First-principles data

At the r2SCAN level, a neutral Pd vacancy (4-fold site) in La2Pd3AgP4 (space group P-4m2) (40-atom cell) shows a D(E) averaged from about 0.4 eV below to about 0.4 eV above E_F of 0.316 states/eV per atom.

At the LDA level, the neutral B interstitial (Bᵢ) in Ni₆SiS₂ (space group I4mm) (36 atoms/cell) shows a D(E) averaged from about 0.4 eV below to about 0.4 eV above E_F of 0.578 states/eV per atom.

According to r2SCAN, a neutral O vacancy (5-fold site) in Ba2CuTeO6 (space group I4/mmm) (30-atom cell) has a D(E) averaged from about 0.4 eV below to about 0.4 eV above E_F of 0.124 states/eV per atom, a spin polarization near E_F of -49.44 %, a total spin moment per cell of 1.422 μ_B and a max. atomic spin moment m_s of 0.546 μ_B.

According to HSE06, GaSiTe₄ (space group I-4) has a D(E) averaged from about 0.4 eV below to about 0.4 eV above E_F of 0.577 states/eV per atom.